DFT results

| formula | system | method | remark | result |
|---|---|---|---|---|
| amorphous oxide with a metal composition of In:Ga:Zn = 5:1:6 | H atom (neighbours Zn at 1.77 Å (which has 3 O), Zn at 1.78 Å (5 O), Zn at 1.80 Å (5 O); nearest O at 2.40 and 2.46 Å) at interstitial H (charge 0; as H on metal; nearest metals Zn at 1.8 Å, Zn at 1.8 Å, Zn at 1.8 Å, In at 2.9 Å and Zn at 3.3 Å) | LAK on r2SCAN geometries | a learned potential made the glass; the structure isn't a minimum in HSE06; this form is never the stable one in HSE06 | atomic s spin population ρ_s in the PAW sphere 0.105 electrons |
| Si30B8O72 glass (a borosilicate with cation ratio B:Si = 4:15) | one H2 molecule, at one cell's bottleneck, in a ring of 7 Si and 7 O atoms, centred 2.06 Å from the nearest atom of the undisturbed glass, closest contact H to O 2.16 Å | r2SCAN on r2SCAN+rVV10 geometries | not checked against measurements; the glass is a bond-switching model | permeation barrier (highest point on the lowest-barrier path through the glass, relative to the free gas) 0.43 eV; migration barrier from the lowest-energy site to the highest saddle point on the most favorable path through the glass 0.48 eV |